Computed values

[r2SCAN+rVV10] Ru(0001) + 4.0 F nm⁻² (terrace), etch step *RuO + *F → RuOF(g) (the Ru is an adatom, and takes F from the terrace), 1.01 nm² surface cell (remark: not checked against measurements; the open-shell product is less sure): ΔE to the separated products = 4.63 eV
[RPBE//rev-vdW-DF2] Mo(110) surface reaction step Al(CH₃)₃F(s) + MoF₄(s) → Al(CH₃)₂F(s) + Mo(CH₃)F₄(s), with (s) denoting an adsorbed surface species (remark: this method puts whole depositions too far uphill; a pose with a barely broken bond is lower): reaction energy at infinite separation of the adsorbed species = -0.34 eV
[rev-vdW-DF2//r2SCAN+rVV10] (0001) surface of β-Si₃N₄ covered by 6.0 NH₂ and 6.0 NH per nm², reaction N-H* + N-Hf(NEtMe)3* → (N)2Hf(NEtMe)2* + HNEtMe (later ligand exchange; following N-H* + Hf(NEtMe)4 → N-Hf(NEtMe)3* + HNEtMe; the grafted Hf is bonded to one NH and one NH2 of the surface), 1.50 nm² surface cell (remark: not checked against measurements): E_rxn to fully separated products = 0.33 eV, reaction energy to separated products at the most favorable site found = 0.24 eV, reaction energy ΔE before by-product desorption, products adsorbed = 0.01 eV, energy of desorption of the gaseous product = 0.33 eV
[rev-vdW-DF2] reaction Rh(cod)(Cp)* → Rh(cyclo[CH2CH2CHCHCH2CHCHCH])(Cp)* + H* on Rh(111), cod: 1,5-cyclooctadiene (remark: this method puts whole depositions too far uphill; a bond is so stretched that an adsorbate may be little more than its pieces): reaction energy at infinite separation of the adsorbed species = -1.56 eV
[rev-vdW-DF2] reaction AlH2(Me-amd)* → AlH2* + Me-amd* on Al-terminated θ-CuAl2(001), Me-amd: N,N'-dimethylacetamidinate (remark: this method puts whole depositions too far uphill): reaction energy at infinite separation of the adsorbed species = 0.13 eV
[r2SCAN+rVV10//rev-vdW-DF2] *ScBr₃ + *AlH₂ → *AlH₂Br + *ScBr₂ on the mixed Al/Sc-terminated Al₃Sc(111) surface (remark: this method puts whole depositions too far uphill): reaction energy at infinite separation of the adsorbed species = 1.07 eV
[rev-vdW-DF2//r2SCAN+rVV10] a-Al₂O₃ (7.2 OH/nm²), reaction Mo(CO)6 → Mo(CO)5* + CO at a full inhibitor layer of methanesulfonic acid (bound by MeSO3H + OH* → CH3SO3* + H2O; 3.6 per nm²), less one molecule per cell,, 1.11 nm² supercell (remark: not checked against measurements; one patch of a glass that a learned potential made; the slab has a lower form): E(adsorbed products) − E(separated reactants) = 1.44 eV, reaction energy from the separated reactants to the separated products = 1.48 eV
[rev-vdW-DF2//r2SCAN+rVV10] bare Ir(111) facet, reaction C5H5* → C5H4* + H* (ligand's decomposition on a metal; following CpH → C5H5* + H), 1.02 nm² surface cell (remark: not checked against measurements): energy of reaction = 0.83 eV, reaction energy for forming the product at the most favorable site found = 0.82 eV